First-principles data

1. CuSe [Cmcm]: PET-MAD-S 1.6 (machine-learned potential) (remark: doubtful: it includes the strain energy of another functional's geometry) energy per atom referenced to the P63/mmc structure -1.83 meV per atom
2. BN [Fmm2]: LDA (VWN) (remark: doubtful: it includes the strain energy of another functional's geometry) energy per atom referenced to the P63/mmc structure 0.13 meV per atom
3. C [R3̄m], started as R-3m (form 1): rev-vdW-DF2 energy per atom referenced to the P63/mmc structure 5.59 meV per atom
4. tetragonal SrTiO3 [I4/mcm]: revPBE energy per atom referenced to the P63/mmc structure -35.99 meV per atom
5. 6H-GeC [P63mc], started as P63mc: DFT (LDA) energy per atom referenced to the P63/mmc structure -557.4 meV per atom
6. B1-MoN: DFT (r2SCAN) (remark: doubtful: it includes the strain energy of another functional's geometry) energy per atom referenced to the P63/mmc structure 428.2 meV per atom
7. cubic Na₂S: DFT (r2SCAN) energy per atom referenced to the P63/mmc structure -95.83 meV per atom
8. BaGeO3 [P63mc]: rigid-ion Morse (force field) energy per atom referenced to the P63/mmc structure 0.00 meV per atom
9. InS [P6₃/mmc], started as wurtzite: PET-OMAD-S (machine-learned potential) (remark: doubtful: it includes the strain energy of another functional's geometry) energy per atom referenced to the P63/mmc structure 190.0 meV per atom
10. TiP [Fm3̄m], started as C2/m: AM05 (remark: doubtful: it includes the strain energy of another functional's geometry) energy per atom referenced to the P63/mmc structure -41.97 meV per atom
11. GaS [P6₃/mmc], started as NiAs type: DFT (LDA) (remark: doubtful: it includes the strain energy of another functional's geometry) energy per atom referenced to the P63/mmc structure 236.3 meV per atom
12. SrO [P63/mmc], started as wurtzite: MACE-MPA-0 (machine-learned potential) energy per atom referenced to the P63/mmc structure -26.72 meV per atom